Simulation summary

ZrPd2 [I4/mmm], r2SCAN structure
functional: HSE06 + Boltzmann transport with a constant relaxation time
remark: the same calculation in r2SCAN missed its lab check on Hall coefficients for a constant mean free path; the lattice has imaginary phonons at 295 K in one or more functionals; the mean Hall coefficient's sign depends on the scattering that is assumed; so anisotropic that a polycrystal's value can lie far from the mean
ordinary low-field Hall coefficient RH for B ∥ a at 295 K (negative for electrons): -6.00 ×10⁻¹⁰ m³/C
ordinary part of the weak-field Hall coefficient at 295 K for H//c (RH < 0 if electron-like): 0.865 ×10⁻¹⁰ m³/C
orientationally averaged weak-field ordinary Hall coefficient at 295 K: -3.71 ×10⁻¹⁰ m³/C

tetragonal InLa₂Ge₂ [P4/mbm], geometry optimized at the r²SCAN level
functional: LAK + Boltzmann transport with a constant relaxation time
remark: the same calculation in r2SCAN missed its lab check on Hall coefficients for a constant mean free path; the mean Hall coefficient's sign depends on the scattering that is assumed; so anisotropic that a polycrystal's value can lie far from the mean
ordinary low-field Hall coefficient RH for B ∥ a at 295 K (negative for electrons): -2.19 ×10⁻¹⁰ m³/C
ordinary part of the weak-field Hall coefficient at 295 K for H//c (RH < 0 if electron-like): 3.88 ×10⁻¹⁰ m³/C
orientationally averaged weak-field ordinary Hall coefficient at 295 K: -0.166 ×10⁻¹⁰ m³/C

gamma''-Ni₃Nb [I4/mmm], geometry optimized at the r²SCAN level
functional: r²SCAN+SOC + Boltzmann transport with a constant mean free path
remark: the same calculation in r2SCAN missed its lab check
ordinary low-field Hall coefficient RH for B ∥ a at 295 K (negative for electrons): 1.05 ×10⁻¹⁰ m³/C
ordinary part of the weak-field Hall coefficient at 295 K for H//c (RH < 0 if electron-like): 0.667 ×10⁻¹⁰ m³/C
orientationally averaged weak-field ordinary Hall coefficient at 295 K: 0.920 ×10⁻¹⁰ m³/C

L21 InTiCu₂, geometry optimized at the r²SCAN level
functional: LAK + Boltzmann transport with a constant relaxation time
remark: the same calculation in r2SCAN missed its lab check on Hall coefficients for a constant mean free path
weak-field ordinary Hall coefficient at 295 K: -2.28 ×10⁻¹⁰ m³/C

hexagonal PtLi [P6̄m2], geometry optimized at the r²SCAN level
functional: r²SCAN+SOC + Boltzmann transport with a constant mean free path
remark: the same calculation in r2SCAN missed its lab check; the mean Hall coefficient's sign depends on the scattering that is assumed; so anisotropic that a polycrystal's value can lie far from the mean
ordinary low-field Hall coefficient RH for B ∥ a at 295 K (negative for electrons): -1.80 ×10⁻¹⁰ m³/C
ordinary part of the weak-field Hall coefficient at 295 K for H//c (RH < 0 if electron-like): 1.24 ×10⁻¹⁰ m³/C
orientationally averaged weak-field ordinary Hall coefficient at 295 K: -0.786 ×10⁻¹⁰ m³/C

tetragonal HgPt₅P [P4/mmm], geometry optimized at the r²SCAN level
functional: r²SCAN + Boltzmann transport with a constant relaxation time
remark: this method missed its lab check on Hall coefficients for a constant mean free path; a component's sign depends on the scattering that is assumed
ordinary low-field Hall coefficient RH for B ∥ a at 295 K (negative for electrons): 1.01 ×10⁻¹⁰ m³/C
ordinary part of the weak-field Hall coefficient at 295 K for H//c (RH < 0 if electron-like): -0.658 ×10⁻¹⁰ m³/C
orientationally averaged weak-field ordinary Hall coefficient at 295 K: 0.451 ×10⁻¹⁰ m³/C

LiPdGa2 [Fm-3m], r2SCAN structure
functional: LAK + Boltzmann transport with a constant relaxation time
remark: the same calculation in r2SCAN missed its lab check on Hall coefficients for a constant mean free path
weak-field ordinary Hall coefficient at 295 K: 1.46 ×10⁻¹⁰ m³/C

tetragonal Rh₂YGe₂ [I4/mmm], geometry optimized at the r²SCAN level
functional: LAK + Boltzmann transport with a constant mean free path
remark: the same calculation in r2SCAN missed its lab check; a component's sign depends on the scattering that is assumed
ordinary low-field Hall coefficient RH for B ∥ a at 295 K (negative for electrons): 4.81 ×10⁻¹⁰ m³/C
ordinary part of the weak-field Hall coefficient at 295 K for H//c (RH < 0 if electron-like): 0.469 ×10⁻¹⁰ m³/C
orientationally averaged weak-field ordinary Hall coefficient at 295 K: 3.36 ×10⁻¹⁰ m³/C

cubic PbAgLi₂ [F4̄3m]
functional: PBEsol + Boltzmann transport with electron-phonon scattering
remark: the same calculation in r2SCAN missed its lab check on Hall coefficients for a constant mean free path
weak-field ordinary Hall coefficient at 295 K: 2.38 ×10⁻¹⁰ m³/C
Hall mobility limited by electron-phonon scattering at T = 295 K: 20 cm²/(V s)

rhombohedral TaHgS₂ [R3̄m], geometry optimized at the r²SCAN level
functional: PBEsol + Boltzmann transport with a constant relaxation time
remark: the same calculation in r2SCAN missed its lab check on Hall coefficients for a constant mean free path; without dispersion, so weakly bound layers or chains may lie too far apart; the lattice has imaginary phonons at 295 K in one or more functionals; so anisotropic that a polycrystal's value can lie far from the mean
ordinary low-field Hall coefficient RH for B ∥ a at 295 K (negative for electrons): -0.259 ×10⁻¹⁰ m³/C
ordinary part of the weak-field Hall coefficient at 295 K for H//c (RH < 0 if electron-like): -2.83 ×10⁻¹⁰ m³/C
orientationally averaged weak-field ordinary Hall coefficient at 295 K: -1.11 ×10⁻¹⁰ m³/C

B2 CdAu [Pm3̄m], geometry optimized at the r²SCAN level
functional: r²SCAN+SOC + Boltzmann transport with a constant relaxation time
remark: the same calculation in r2SCAN missed its lab check on Hall coefficients for a constant mean free path; the lattice has imaginary phonons at 295 K in one or more functionals; the mean Hall coefficient's sign depends on the scattering that is assumed
weak-field ordinary Hall coefficient at 295 K: -0.086 ×10⁻¹⁰ m³/C

half-Heusler RuHfSb, geometry optimized at the r²SCAN level
functional: PBEsol + Boltzmann transport with a constant relaxation time
remark: the same calculation in r2SCAN missed its lab check on Hall coefficients for a constant mean free path
weak-field ordinary Hall coefficient at 295 K: 2.50 ×10⁻¹⁰ m³/C

tetragonal InAu₂Y₂ [P4/mbm], geometry optimized at the r²SCAN level
functional: LAK + Boltzmann transport with a constant relaxation time
remark: the same calculation in r2SCAN missed its lab check on Hall coefficients for a constant mean free path; the mean Hall coefficient's sign depends on the scattering that is assumed; so anisotropic that a polycrystal's value can lie far from the mean
ordinary low-field Hall coefficient RH for B ∥ a at 295 K (negative for electrons): -0.912 ×10⁻¹⁰ m³/C
ordinary part of the weak-field Hall coefficient at 295 K for H//c (RH < 0 if electron-like): -2.08 ×10⁻¹⁰ m³/C
orientationally averaged weak-field ordinary Hall coefficient at 295 K: -1.30 ×10⁻¹⁰ m³/C

tetragonal SnNi₂Hf₂ [P4₂/mnm], geometry optimized at the r²SCAN level
functional: PBEsol + Boltzmann transport with a constant mean free path
remark: the same calculation in r2SCAN missed its lab check; the mean Hall coefficient's sign depends on the scattering that is assumed
ordinary low-field Hall coefficient RH for B ∥ a at 295 K (negative for electrons): -6.51 ×10⁻¹⁰ m³/C
ordinary part of the weak-field Hall coefficient at 295 K for H//c (RH < 0 if electron-like): 9.36 ×10⁻¹⁰ m³/C
orientationally averaged weak-field ordinary Hall coefficient at 295 K: -1.22 ×10⁻¹⁰ m³/C

orthorhombic Tl₁₁Cd₂Cs₅ [Amm2], DFT-r2SCAN optimised structure, a0 < c0 < b0
functional: r²SCAN+SOC + Boltzmann transport with a constant mean free path
remark: the same calculation in r2SCAN missed its lab check; so anisotropic that a polycrystal's value can lie far from the mean
ordinary low-field Hall coefficient RH for B ∥ a at 295 K (negative for electrons): 154 ×10⁻¹⁰ m³/C
ordinary RH at 295 K (H ∥ b, low-field limit, negative if electron-like): 135 ×10⁻¹⁰ m³/C
ordinary part of the weak-field Hall coefficient at 295 K for H//c (RH < 0 if electron-like): 109 ×10⁻¹⁰ m³/C
orientationally averaged weak-field ordinary Hall coefficient at 295 K: 133 ×10⁻¹⁰ m³/C

cubic IrMgLa₄ [F4̄3m], geometry optimized at the r²SCAN level
functional: HSE06 + Boltzmann transport with a constant relaxation time
remark: the same calculation in r2SCAN missed its lab check on Hall coefficients for a constant mean free path
weak-field ordinary Hall coefficient at 295 K: -16.4 ×10⁻¹⁰ m³/C

rhombohedral Sn₂Au₇Cs₄ [R3̄m], geometry optimized at the r²SCAN level
functional: HSE06 + Boltzmann transport with a constant relaxation time
remark: the same calculation in r2SCAN missed its lab check on Hall coefficients for a constant mean free path; a component's sign depends on the scattering that is assumed
ordinary low-field Hall coefficient RH for B ∥ a at 295 K (negative for electrons): -2.10 ×10⁻¹⁰ m³/C
ordinary part of the weak-field Hall coefficient at 295 K for H//c (RH < 0 if electron-like): -28.9 ×10⁻¹⁰ m³/C
orientationally averaged weak-field ordinary Hall coefficient at 295 K: -11.0 ×10⁻¹⁰ m³/C

cubic Rh₃La₄ [I4̄3d], geometry optimized at the r²SCAN level
functional: PBEsol + Boltzmann transport with a constant relaxation time
remark: the same calculation in r2SCAN missed its lab check on Hall coefficients for a constant mean free path
weak-field ordinary Hall coefficient at 295 K: -1.26 ×10⁻¹⁰ m³/C

rhombohedral Ni₄Ti₃ [R3̄], geometry optimized at the r²SCAN level
functional: PBEsol + Boltzmann transport with a constant mean free path
remark: the same calculation in r2SCAN missed its lab check
ordinary low-field Hall coefficient RH for B ∥ a at 295 K (negative for electrons): 2.90 ×10⁻¹⁰ m³/C
ordinary part of the weak-field Hall coefficient at 295 K for H//c (RH < 0 if electron-like): 2.48 ×10⁻¹⁰ m³/C
orientationally averaged weak-field ordinary Hall coefficient at 295 K: 2.76 ×10⁻¹⁰ m³/C

B2 InLa, geometry optimized at the r²SCAN level
functional: PBEsol + Boltzmann transport with a constant mean free path
remark: the same calculation in r2SCAN missed its lab check; the lattice has imaginary phonons at 295 K in one or more functionals; the mean Hall coefficient's sign depends on the scattering that is assumed
weak-field ordinary Hall coefficient at 295 K: 0.817 ×10⁻¹⁰ m³/C

Lu2Pt [Pnma], r2SCAN structure, axes b < a < c
functional: HSE06 + Boltzmann transport with a constant mean free path
remark: the same calculation in r2SCAN missed its lab check; a component's sign depends on the scattering that is assumed; so anisotropic that a polycrystal's value can lie far from the mean
ordinary low-field Hall coefficient RH for B ∥ a at 295 K (negative for electrons): -0.320 ×10⁻¹⁰ m³/C
ordinary RH at 295 K (H ∥ b, low-field limit, negative if electron-like): -2.72 ×10⁻¹⁰ m³/C
ordinary part of the weak-field Hall coefficient at 295 K for H//c (RH < 0 if electron-like): 1.31 ×10⁻¹⁰ m³/C
orientationally averaged weak-field ordinary Hall coefficient at 295 K: -0.575 ×10⁻¹⁰ m³/C

tetragonal magnesium (Mg) [I4/mmm], geometry optimized at the r²SCAN level
functional: PBEsol + Boltzmann transport with a constant relaxation time
remark: the same calculation in r2SCAN missed its lab check on Hall coefficients for a constant mean free path; in the main functional it relaxed into a higher symmetry; the lattice has imaginary phonons at 295 K in one or more functionals
ordinary low-field Hall coefficient RH for B ∥ a at 295 K (negative for electrons): -0.627 ×10⁻¹⁰ m³/C
ordinary part of the weak-field Hall coefficient at 295 K for H//c (RH < 0 if electron-like): -0.628 ×10⁻¹⁰ m³/C
orientationally averaged weak-field ordinary Hall coefficient at 295 K: -0.627 ×10⁻¹⁰ m³/C

Lu2AlSi2 [Immm], r2SCAN structure, axes a < b < c
functional: r²SCAN + Boltzmann transport with a constant relaxation time
remark: this method missed its lab check on Hall coefficients for a constant mean free path; so anisotropic that a polycrystal's value can lie far from the mean
ordinary low-field Hall coefficient RH for B ∥ a at 295 K (negative for electrons): 3.71 ×10⁻¹⁰ m³/C
ordinary RH at 295 K (H ∥ b, low-field limit, negative if electron-like): 6.46 ×10⁻¹⁰ m³/C
ordinary part of the weak-field Hall coefficient at 295 K for H//c (RH < 0 if electron-like): 2.17 ×10⁻¹⁰ m³/C
orientationally averaged weak-field ordinary Hall coefficient at 295 K: 4.11 ×10⁻¹⁰ m³/C

Na2PdH2 [I4/mmm], r2SCAN structure
functional: HSE06 + Boltzmann transport with a constant relaxation time
remark: the same calculation in r2SCAN missed its lab check on Hall coefficients for a constant mean free path; so anisotropic that a polycrystal's value can lie far from the mean
ordinary low-field Hall coefficient RH for B ∥ a at 295 K (negative for electrons): -157 ×10⁻¹⁰ m³/C
ordinary part of the weak-field Hall coefficient at 295 K for H//c (RH < 0 if electron-like): -7.24 ×10⁻¹⁰ m³/C
orientationally averaged weak-field ordinary Hall coefficient at 295 K: -107 ×10⁻¹⁰ m³/C